compound & system & functional & remark & result \\
\hline
wurtzite-type GaN with Sc substituting 33.3% of the cations in c-axis-oriented columns & σ = 0, Ga$_{32}$Sc$_{16}$N$_{48}$ supercell, monodomain & HSE06 & not checked against measurements & second-order elastic constant C11 294 GPa; second-order elastic constant C12 138 GPa; second-order elastic constant C13 120 GPa; second-order elastic constant C33 256 GPa; second-order elastic constant C44 81 GPa \\
wurtzite Al$_{0.67}$Sc$_{0.33}$N alloyed with Y at 16.7% of the cation sites & (0001) film, ε$_{xx}$ = ε$_{yy}$ = +3%, single SQS cell (Al$_{24}$Sc$_{16}$Y$_8$N$_{48}$), single ferroelectric domain & PBEsol & not checked against measurements & second-order elastic constant C11 231 GPa; second-order elastic constant C12 140 GPa; second-order elastic constant C13 117 GPa; second-order elastic constant C33 117 GPa; second-order elastic constant C44 115 GPa \\
B and Gd co-doped wurtzite AlN (16.7% and 16.7% of cation sites, respectively) & no applied stress, one SQS realization with cell contents Al$_{32}$B$_8$Gd$_8$N$_{48}$, uniformly poled (one domain) & LDA & not checked against measurements & second-order elastic constant C11 244 GPa; second-order elastic constant C12 108 GPa; second-order elastic constant C13 116 GPa; second-order elastic constant C33 289 GPa; second-order elastic constant C44 89 GPa \\
vacancy-compensated, anion-doped Pca2₁ ZrO$_2$ with N on 3.12% of anion sites and 1.56% of O sites empty & zero stress, Zr$_{32}$O$_{61}$N$_2$ supercell, single domain, axis 1 ∥ long axis, axis 3 ∥ P (fluorite reference) & LDA & not checked against measurements & second-order elastic constant C11 398 GPa; second-order elastic constant C22 392 GPa; second-order elastic constant C33 389 GPa; second-order elastic constant C23 139 GPa; second-order elastic constant C13 132 GPa; second-order elastic constant C12 167 GPa \\
wurtzite GaN alloyed with Nd at 8.33% of the cation sites & no applied stress, one SQS realization with cell contents Ga$_{44}$Nd$_4$N$_{48}$, uniformly poled (one domain) & PBEsol & not checked against measurements & second-order elastic constant C11 296 GPa; second-order elastic constant C12 125 GPa; second-order elastic constant C13 102 GPa; second-order elastic constant C33 316 GPa; second-order elastic constant C44 78 GPa \\
magnesium-doped Hf$_{0.5}$Zr$_{0.5}$O$_2$ in the polar Pca2_1 phase, Mg on 3.12% of cation sites with compensating V_O on 1.56% of O sites & (001) film, -2% biaxial strain, Zr$_{16}$Hf$_{15}$MgO$_{63}$ SQS cell, single domain, axis 1 = long axis, axis 3 ∥ P (fluorite reference) & r2SCAN+rVV10 & not checked against measurements & second-order elastic constant C11 440 GPa; second-order elastic constant C22 400 GPa; second-order elastic constant C33 422 GPa; second-order elastic constant C23 152 GPa; second-order elastic constant C13 140 GPa; second-order elastic constant C12 198 GPa \\
Mg and Si co-doped wurtzite AlN (4.17% and 4.17% of cation sites, respectively) & no applied stress, one SQS realization with cell contents Al$_{44}$Mg$_2$Si$_2$N$_{48}$, uniformly poled (one domain) & r2SCAN+rVV10 & not checked against measurements & second-order elastic constant C11 401 GPa; second-order elastic constant C12 139 GPa; second-order elastic constant C13 107 GPa; second-order elastic constant C33 378 GPa; second-order elastic constant C44 121 GPa \\
wurtzite GaN with In on 16.7% of the cation sites & (0001) film at +2% biaxial strain, one quasi-random Ga40In8N48 cell, single domain & r2SCAN+rVV10 & not checked against measurements & second-order elastic constant C11 300 GPa; second-order elastic constant C12 105 GPa; second-order elastic constant C13 92 GPa; second-order elastic constant C33 323 GPa; second-order elastic constant C44 89 GPa \\
polar orthorhombic (Pca21) ZrO2 with Ge on 3.12% of the cation sites and uncompensated vacancies on 3.12% of the O sites & stress-free, one quasi-random Zr31GeO62 cell, single domain, axis 1 the long one and 3 along the polarization as counted from fluorite & HSE06 & not checked against measurements & second-order elastic constant C11 323 GPa; second-order elastic constant C22 366 GPa; second-order elastic constant C33 359 GPa; second-order elastic constant C23 121 GPa; second-order elastic constant C13 95 GPa; second-order elastic constant C12 125 GPa \\
La-substituted wurtzite ZnO (cation-site fraction 4.17%) with compensating cation vacancies (cation-site fraction 2.08%) & no applied stress, one SQS realization with cell contents Zn$_{45}$La$_2$O$_{48}$, uniformly poled (one domain) & LDA & not checked against measurements & second-order elastic constant C11 187 GPa; second-order elastic constant C12 116 GPa; second-order elastic constant C13 101 GPa; second-order elastic constant C33 204 GPa; second-order elastic constant C44 34 GPa \\
beryllium-doped HfO$_2$ in the polar Pca2_1 phase, Be on 3.12% of cation sites with compensating V_O on 1.56% of O sites & (111) film, +2% biaxial strain, Hf$_{31}$BeO$_{63}$ SQS cell, single domain, axis 1 = long axis, axis 3 ∥ P (fluorite reference) & PBEsol & not checked against measurements & second-order elastic constant C11 286 GPa; second-order elastic constant C22 357 GPa; second-order elastic constant C33 355 GPa; second-order elastic constant C23 108 GPa; second-order elastic constant C13 80 GPa; second-order elastic constant C12 103 GPa \\
yttrium-doped HfO$_2$ in the polar Pca2_1 phase, Y on 12.5% of cation sites with compensating V_O on 3.12% of O sites & (111) film, +2% biaxial strain, Hf$_{28}$Y$_4$O$_{62}$ SQS cell, single domain, axis 1 = long axis, axis 3 ∥ P (fluorite reference) & LDA & not checked against measurements; the polar phase is strongly distorted & second-order elastic constant C11 321 GPa; second-order elastic constant C22 384 GPa; second-order elastic constant C33 387 GPa; second-order elastic constant C23 130 GPa; second-order elastic constant C13 105 GPa; second-order elastic constant C12 132 GPa \\
Pca2₁ HfO$_2$ with Al on 6.25% and Nb on 6.25% of the cation sites & (001) film, 0% biaxial strain, Hf$_{28}$Al$_2$Nb$_2$O$_{64}$ SQS cell, single domain, axis 1 = long axis, axis 3 ∥ P (fluorite reference) & r2SCAN & not checked against measurements & second-order elastic constant C11 303 GPa; second-order elastic constant C22 397 GPa; second-order elastic constant C33 402 GPa; second-order elastic constant C23 130 GPa; second-order elastic constant C13 84 GPa; second-order elastic constant C12 112 GPa \\
Pca2₁ HfO$_2$ with Y on 12.5% and Ta on 12.5% of the cation sites & cell and ions relaxed to zero stress, single Hf$_{24}$Y$_4$Ta$_4$O$_{64}$ SQS cell, single-domain state, 1 along the long axis, 3 along P measured from the fluorite phase & LDA & not checked against measurements & second-order elastic constant C11 401 GPa; second-order elastic constant C22 401 GPa; second-order elastic constant C33 377 GPa; second-order elastic constant C23 137 GPa; second-order elastic constant C13 128 GPa; second-order elastic constant C12 165 GPa \\
Ti-substituted wurtzite Al$_{0.75}$Sc$_{0.25}$N (cation-site fraction 12.5%) with compensating cation vacancies (cation-site fraction 4.17%) & no applied stress, one SQS realization with cell contents Al$_{28}$Sc$_{12}$Ti$_6$N$_{48}$, uniformly poled (one domain) & HSE06 & not checked against measurements & second-order elastic constant C11 299 GPa; second-order elastic constant C12 160 GPa; second-order elastic constant C13 128 GPa; second-order elastic constant C33 149 GPa; second-order elastic constant C44 116 GPa \\
wurtzite AlN alloyed with La at 16.7% of the cation sites & (0001) film, ε$_{xx}$ = ε$_{yy}$ = -3%, single SQS cell (Al$_{40}$La$_8$N$_{48}$), single ferroelectric domain & r2SCAN+rVV10 & not checked against measurements & second-order elastic constant C11 316 GPa; second-order elastic constant C12 168 GPa; second-order elastic constant C13 113 GPa; second-order elastic constant C33 354 GPa; second-order elastic constant C44 70 GPa \\